DFT results

crystal	symmetry	system	method	remark	distance from manganese to the furthest atom in its first coordination sphere [angstrom]	average transverse strain [%]
LiMnRhO4	Imma	-2% uniaxial strain along [100]	PBEsol	-	1.911	0.533
zeta-dimanganese nitride	-	[001] axis strained uniaxially by -1.2%	PBE	-	1.963	0.323
MnCoF4	Cmm2	[010] axis strained uniaxially by +1.6%	PBE	-	2.150	-0.295
Li4Nb3Mn3Te2O16	Cm	-2.4% uniaxial strain along [010]	r2SCAN	not the ground state	2.252	0.678